| crystal | space group | method | calculated smallest direct gap [eV] |
|---|---|---|---|
| KSr2AsCl2 | P-6m2, #187 | HSE06 | 1.087 |